Q: What does rev-vdW-DF2 give for H2O(ads) → OH(ads) + H(ads) on Ru(0001) at a CH3 precoverage of 6.9 nm⁻² (1.02 nm² of surface per periodic cell) (remark: this method missed its lab check on clean surfaces' barriers)?
A: The activation barrier from the adsorbed reactant is 0.56 eV, the reverse activation barrier from the separately adsorbed products is 0.76 eV and the energy of the transition state less that on the clean surface, both relative to the gas is 0.00 eV.

Task: estimate the rev-vdW-DF2 result for CH3N(CH3)CHCH2(a) → N(CH3)2(a) + CH2CH(a) at the Al-terminated NiAl(100) surface (remark: this method missed its lab check).
Answer: activation barrier from the adsorbed reactant 1.00 eV and energy of the transition state relative to the gas-phase reactant -1.42 eV